Calculated properties

Q: What does HSE06 ΔSCF on HSE06+D3(BJ) geometries give for a Hf atom (bonded to 1 H at 1.89 Å and 5 O at 2.04 to 2.12 Å; bonded to the added H; 5.4 Å into the amorphous HfO2 from the interface) at interstitial H (charge -1; 6.6 Å into the amorphous HfO2 from the interface) in a stack of a-HfO₂/1L-WSe₂ heterostructure (remark: atoms' shifts narrowly missed their lab check; one small model of the interface; includes a wider rearrangement of the stack; the frozen core made Hf's shifts 21% too large in test molecules)?
A: The Hf 4f core-level shift with respect to the mean binding energy in the interior of a-HfO₂ without the defect is -0.36 eV.

Task: estimate the ωB97M-V with measured sublimation enthalpies result for the reaction CoCp(CO)2(g) + 6 H2O2(g) → Co(s) + 7 CO2(g) + 17/2 H2(g) (remark: this method missed its lab check).
Answer: ΔH(298 K) of reaction -18.84 eV

Task: estimate the r2SCAN result for an O atom (bonded to 4 Zn; 3.32 Å from the defect) at an O vacancy (charge +2; the missing O was bonded to 1 Ga and 3 Zn; nearest metals Zn at 1.8 Å, Zn at 2.1 Å, Zn at 2.3 Å, Ga at 2.5 Å and Zn at 3.2 Å) in a-Ga-Zn-O (cation ratio Ga:Zn = 1:5) (remark: such values missed their lab check; a learned potential made the glass).
Answer: C_Q(¹⁷O) -1.62 MHz and quadrupole asymmetry parameter η 0.73

Task: estimate the r2SCAN on HSE06 geometries result for the Ti–N complex (Ti_Hf–Nᵢ) in m-HfO₂ (defect charge 0, electron spin 1/2, point symmetry ~C1) (remark: this charge is never the stable one).
Answer: total spin population on the Hf atoms 0.03 electrons, total spin population on the N atoms 0.54 electrons, total spin population on the O atoms 0.47 electrons and total spin population on the Ti atoms -0.04 electrons

Task: estimate the LAK on r2SCAN geometries result for an O atom (bonded to 2 In and 2 Zn at 1.98 to 2.23 Å) in a-In-Zn-O (cation ratio In:Zn = 1:1) (defect-free, melt-quenched sample 5) (remark: such values missed their lab check; a learned potential made the glass).
Answer: C_Q(¹⁷O) -2.10 MHz

Task: estimate the LAK on r2SCAN geometries result for a Ga atom (with a share of the trapped electrons; neighbours O at 1.85, 1.92 and 1.97 Å; nearest metal Zn at 2.44 Å; 1.44 Å from the defect) at an O vacancy with one H 2.4 Å away (charge -1; as H on metal; the missing O was bonded to 3 Ga; the metals nearest to the vacant site are Ga at 1.4 Å, Zn at 2.0 Å, Ga at 2.3 Å, Zn at 3.0 Å and Ga at 3.2 Å) in amorphous 1:2:1 indium-gallium-zinc oxide (remark: such values missed their lab check; a learned potential made the glass; metals trap two of the electrons, and in HSE06 such forms are almost never as stable as charge +1).
Answer: C_Q (e²qQ/h) of ⁷¹Ga -31.2 MHz and quadrupole asymmetry parameter η 0.29

Task: estimate the r2SCAN + T-matrix and Boltzmann transport result for a Pd-on-C substitution in 4H-SiC (4H structure, h site of the C sublattice, 1e20 uncharged defects per cm³, mean over all directions) (remark: this method missed its lab check).
Answer: phonon thermal conductivity at 200 K 202 W/m·K, phonon thermal conductivity at 400 K 107 W/m·K and phonon thermal conductivity at 600 K 77.8 W/m·K

Task: estimate the r2SCAN result for the La–Ta complex (La_Zr–Ta_Hf) in HfZrO₄ in Pc, #7 (polar o-phase, (001) planes stacked Hf/Zr/Hf/Zr, q = 0) (remark: such values missed their lab check).
Answer: O 1s XPS binding energy shift from the pristine host (initial-state approximation, one atom 0.9 Å away from the defect center) 0.10 eV, O 1s XPS binding energy shift from the pristine host (initial-state approximation, one atom 2.1 Å away from the defect center) 0.57 eV, O 1s XPS binding energy shift from the pristine host (initial-state approximation, one atom 2.2 Å away from the defect center) -0.23 eV, O 1s XPS binding energy shift from the pristine host (initial-state approximation, one atom 2.6 Å away from the defect center) 0.20 eV, O 1s XPS binding energy shift from the pristine host (initial-state approximation, one atom 2.7 Å away from the defect center) 0.27 eV and O 1s XPS binding energy shift from the pristine host (initial-state approximation, one atom 2.9 Å away from the defect center) -0.15 eV

Q: What does PBEsol + a Boltzmann size-effect model give for TaIr in Pmma, #51 ((101) surface orientation, [010] transport direction, no grain boundaries, purely diffuse surface scattering) (remark: not checked against measurements; its bulk resistivity comes from a calculation that missed its lab check; the lattice has imaginary phonons at 295 K in one or more functionals)?
A: The resistivity at 295 K for a film thickness of 5 nm is 30.1 μΩ-cm, the resistivity at 295 K for a film thickness of 10 nm is 27.7 μΩ-cm and the resistivity at 295 K for a film thickness of 20 nm is 26.3 μΩ-cm.

Task: estimate the HSE06 result for interstitial H in amorphous In-Ga-Zn oxide (In:Ga:Zn = 5:1:6) (mean over 7 sites with 1 In + 2 Zn around the hydroxyl's O) (remark: a learned potential made the glass; not checked against measurements).
Answer: E_a,min (single proton hop to another O, q = +1) 0.69 eV

Task: estimate the G0W0@ωB97X-D3(BJ)//ωB97X-D3(BJ) result for gaseous Si(OEt)4 (name: tetraethoxysilane (TEOS)).
Answer: E_B of occupied level 1 (numbered from the HOMO, degenerate levels grouped) 10.4 eV, E_B of occupied level 2 (numbered from the HOMO, degenerate levels grouped) 10.9 eV, E_B of occupied level 3 (numbered from the HOMO, degenerate levels grouped) 11.4 eV, E_B of occupied level 4 (numbered from the HOMO, degenerate levels grouped) 11.7 eV, E_B of occupied level 5 (numbered from the HOMO, degenerate levels grouped) 13.1 eV and E_B of occupied level 6 (numbered from the HOMO, degenerate levels grouped) 13.6 eV

Task: estimate the LDA on rescaled PBEsol geometries result for the A step (close-packed, with a square microfacet) on the Ti-ended (111) surface of TiN in Fm-3m (unreconstructed, one layer high, from the vicinal (113) surface with terraces 4.3 Å wide, second lowest-energy edge termination in PBEsol at midway chemical potentials, whose least coordinated atom is Ti with 3 neighbours, with 0.33 more N atoms per period than the crystal and its terraces would have) (remark: such dipoles came out smaller than the few measured ones).
Answer: step-induced dipole moment μ per edge repeat (μ > 0 lowers the work function) 0.483 D

Task: estimate the r2SCAN+rVV10 on r2SCAN geometries result for Ir interstitial in a-Zr₂Al₂O₇ (charge q = +1, average of all cells) (remark: not checked against measurements; a learned potential made the glass; a lower path may be missing).
Answer: barrier for 10 Å migration out of its deepest site 3.89 eV

Task: estimate the r2SCAN+rVV10 result for the etch step Cl2(g) → Cl (on 1 Al) + Cl (on 1 O), with the surface's O-Al formed (Cl2 breaking its Cl-Cl bond) on bare α-Al2O3(0001) (1.37 nm² cell) (remark: not checked against measurements).
Answer: E_ads of the reactant prior to reaction (more negative = stronger binding) -0.67 eV and energy of the product relative to the separated reactants -0.96 eV

Task: estimate the HSE06 ΔSCF on r2SCAN+rVV10 geometries result for an N atom (in a molecule with no bond to the surface; bonded to 2 C and Ta; one of 5 alike) of intact adsorbed Ta(NMe2)5 on (101) surface of α-cristobalite SiO₂ with a single-silanol density of 4.9 nm⁻² (0.61 nm⁻² coverage) (remark: its lab check passed, but had no case like this; at best metastable, as a reacted form is lower).
Answer: N 1s core ionization energy (relative to the vacuum level of the surface with no adsorbate, calibrated using one experimental peak) 402.92 eV

Task: estimate the HSE06 result for the vacancy–vacancy complex (V_O–V_O) in ZrSiO₄ in I4₁/amd, #141 (charge +1, spin 1/2, about C2v symmetry, nucleus: Si with 4 O at 1.63 to 1.65 Å, 5.47 Å from the atom with the most spin, mean of 2 alike).
Answer: spin-up minus spin-down electron count in the atom's Voronoi cell 0.003 electrons, s-projected spin magnetization within the atom's PAW sphere 0.001 electrons, p-projected spin magnetization within the atom's PAW sphere 0.001 electrons and integrated d spin density inside the atomic PAW sphere 0.001 electrons

Q: What does r2SCAN+rVV10 give for the reaction Si-O + NH3 → Si-NH2 + H-O of one molecule with one Si-O bond in Y₂Si₂O₇ with an amorphous structure (at one typical 1.67 Å bond of the attacked SiO4 unit, leaving O shared by 2 Si with a bond angle of 123°, transition-state values) (remark: a learned potential made the glass; other bonds change too)?
A: The interatomic distance from the attacked Si center to the leaving-group O is 2.27 Å, the distance of the molecule's nitrogen atom from the attacked silicon atom is 1.90 Å, the interatomic distance between the reacting molecule's N and the migrating H is 1.02 Å and the distance of the transferred hydrogen atom from the leaving oxygen atom is 1.87 Å.

Task: estimate the HSE06 on r2SCAN geometries result for a Ga atom (bonded to 4 O; 3.09 Å from the defect) at an O vacancy holding two H (charge 0; as two H on metals; the missing O was bonded to 1 In, 1 Ga and 1 Zn; nearest metals Ga at 1.8 Å, Zn at 1.9 Å, In at 2.2 Å, Ga at 3.2 Å and Ga at 3.5 Å) in amorphous In-Ga-Zn oxide (In:Ga:Zn = 3:2:1) (remark: such values missed their lab check; a learned potential made the glass).
Answer: C_Q (e²qQ/h) of ⁷¹Ga -18.7 MHz

Task: estimate the r2SCAN+rVV10 on rev-vdW-DF2 geometries result for an ordered monolayer of the carboxylic acid C11H5F17O2 (R-COOH → RCOO* + ½ H2, R = 1H,1H,2H,2H-perfluorodecyl) on bare Al(111) (2.42 molecules per nm², 1 per cell) (remark: this kind of calculation missed its lab check; such changes were mostly too negative; a thicker slab binds a little more weakly).
Answer: work function change upon coating -0.80 eV

Q: What does r2SCAN with semicore states give for an O atom (bonded to 3 Ga at 1.85 to 1.89 Å) in glassy Ga₂O₃ (defect-free, melt-quenched sample 5) (remark: such values missed their lab check; a learned potential made the glass)?
A: The C_Q(¹⁷O) is 5.62 MHz.

Q: What does optB88-vdW//rev-vdW-DF2 give for the reaction NiCp(NO)* → Ni(NO)* + (Cp)* on Al/Ni-terminated NiAl(110) precovered with 22.4 Ni per nm² (0.94 nm² surface supercell) (remark: the same calculation in rev-vdW-DF2 missed its lab check on clean surfaces' barriers; the surface itself rearranges; the layer rearranges into a higher form than its reference, and a lower one may exist; an adsorbed state may be short-lived; only an estimate, as no saddle converged)?
A: The E_a from the adsorbed reactant is 0.45 eV.

Task: estimate the r2SCAN result for the B–P complex (B_Ge–P_Si) in zincblende SiGe (an ordered alloy, charge 0, C3v symmetry, local vibrational mode: the 2nd highest of 5).
Answer: ¹¹B→¹⁰B isotope shift of the harmonic frequency for the defect's B atom 19.7 1/cm

Q: What does harmonic transition-state theory on optB88-vdW//rev-vdW-DF2 give for O₂ dissociation (O₂* → 2 O*) on Ru(0001) with 9.8 preadsorbed CO per nm² (1.02 nm² surface supercell) (remark: the same calculation in rev-vdW-DF2 missed its lab check on clean surfaces' barriers; any barrier to entering the layer is left out)?
A: The log10 of the reactive sticking probability at 300 °C, assuming no blocking by the layer is 0.0.

Task: estimate the LAK + Boltzmann transport with a constant mean free path result for Ta4Pd3Te16 in C2/m (r2SCAN structure, axes b < c < a) (remark: the same calculation in r2SCAN missed its lab check; without dispersion, so weakly bound layers or chains may lie too far apart; the mean Hall coefficient's sign depends on the scattering that is assumed; may not be converged; so anisotropic that a polycrystal's value can lie far from the mean).
Answer: direction-averaged ordinary low-field Hall coefficient R_H at 295 K (negative for electrons) 6.68 ×10⁻¹⁰ m³/C